Computed values

## Ni$_{3}$Y$_{4}$C$_{5}$ (111) in C2/m, no spin
r2SCAN results
surface formation energy: 1.41 J m-2

## Nb$_{2}$TiC$_{2}$ (10-1) in C2/c
r2SCAN results
surface formation energy: 2.01 J m-2

## Fe$_{2}$Ge (11-21) in P-3m1
r2SCAN results
remark: perhaps lowered by a distortion
surface formation energy: 1.17 J m-2

## Al$_{2}$CS (112) in I-42d
r2SCAN+rVV10 results
surface formation energy: 1.73 J m-2

## C15b Ni$_{4}$MgLa (100), no spin
r2SCAN+rVV10 results
surface formation energy: 1.67 J m-2

## SrW2O6 in C2/m, (111) surface
r2SCAN results
surface formation energy: 0.75 J m-2

## β-digallium triselenide (021) in Cc
r2SCAN results
surface formation energy: 0.47 J m-2

## TiNiSi-type CoMnSi (210)
r2SCAN results
surface formation energy: 2.12 J m-2

## wurtzite GaN in P63mc, (21-30) surface
r2SCAN results
surface formation energy: 1.96 J m-2

## Ag2HgSiTeS3 in Cm, (001) surface
r2SCAN+rVV10 results
surface formation energy: 0.42 J m-2

## AlTi$_{5}$Sb$_{2}$ (100) in I4/mcm
r2SCAN results
surface formation energy: 1.58 J m-2

## Ga$_{2}$PbGeS$_{6}$ (001) in Fdd2
r2SCAN+rVV10 results
surface formation energy: 0.39 J m-2

## InAu$_{2}$Ag$_{2}$ (20-1) in C2/c
r2SCAN results
surface formation energy: 0.81 J m-2

## CoLa$_{8}$BaSi$_{6}$O$_{26}$ (0001) in P3
r2SCAN results
surface formation energy: 0.80 J m-2

## ZrAsS (111) in P4/nmm
r2SCAN+rVV10 results
surface formation energy: 0.68 J m-2

## silicon-I (211)
r2SCAN results
surface formation energy: 1.66 J m-2
experiment: Si (Fd-3m): surface energy = 1.23 J/m² ({111} implied)